Computed values

At the r2SCAN level, Ti4NiRh (space group P4/mmm, No. 123) shows a reflectivity (450 nm) of 52 %, a reflectivity (550 nm) of 62 %, a reflectivity (633 nm) of 59 % and a reflectivity (650 nm) of 59 %.
According to r2SCAN, Na2Cu2TiSe4 (space group C2/m, No. 12) has a plasma frequency of 1.11 eV, a root-mean-square Fermi velocity of 3.04 ×10⁵ m/s, a λ × ρ0 of 125 ×10⁻¹⁶ Ω m², a smallest intraband plasma frequency of 0.41 eV, a maximum plasma energy ħω_p of 1.67 eV and an electrical resistivity times electron mean free path (ρ·λ) for transport along the best axis of 59.8 ×10⁻¹⁶ Ω m².
At the r2SCAN+rVV10 level, Ba2SrZn2Ga2 (space group R-3m, No. 166) shows a bulk modulus K of 18 GPa.
According to r2SCAN+rVV10, Sr3PoSe2 (space group P-3m1) has a Po 6p orbital occupancy per atom of 5.4, an occupied Po 6p band center relative to the valence band maximum of -1.30 eV, a Se 4p orbital occupancy per atom of 5.4 and an occupied Se 4p band center relative to the valence band maximum of -2.11 eV.
According to r2SCAN, Rh3IrGe4 (space group Pm) has a heat of formation of -0.51 eV/atom.
At the r2SCAN level, Ba2Cu3F12 (space group P-1, No. 2) shows a bulk modulus K of 63 GPa.
According to r2SCAN, Ba3InSn2O9 (space group P-3m1, No. 164) has a Ba-5d N(EF) per eV per Ba atom of 0.031, an In-5s N(EF) per eV per In atom of 0.00, an In-5p N(EF) per eV per In atom of 0.011, a Sn-5s N(EF) per eV per Sn atom of 0.00, a Sn-5p N(EF) per eV per Sn atom of 0.005 and an O-2p N(EF) per eV per O atom of 0.70.
According to r2SCAN, Sr2Ca3Rh2 (space group C2/m, No. 12) has a Sr-4d N(EF) per eV per Sr atom of 0.52, a Ca-3d N(EF) per eV per Ca atom of 0.31 and a Rh-4d N(EF) per eV per Rh atom of 0.27.
According to r2SCAN, KMgBO3 (space group P2_13, No. 198) has an oxygen electric field gradient (Vzz) of 3.96 ×10²¹ V/m², an asymmetry parameter of the electric field gradient at O of 0.83, a magnitude of e²qQ/h at the O site of 2.45 MHz and a max. NQR freq. (O) of 0.666 MHz.
According to r2SCAN+rVV10, Pb2Cl3F (space group C2/m) has an energy above hull (E_hull) of 100 meV per atom, a cohesive energy of 3.52 eV/atom, a density of 5.56 g/cm³ and a heat of formation with spin-orbit effects included of -1.568 eV/atom.
At the r2SCAN+U level, K2NaPuCl6 (space group P2_1/c, No. 14) shows an average volume per atom of 29.2 Å^3/atom.
According to HSE06, Cs2Cd2Te2Se (space group C2/m, No. 12) has a calculated minimum direct band gap of 2.27 eV, a calculated band gap with SOC of 2.10 eV and a calculated lowest direct energy gap with spin–orbit effects of 2.10 eV.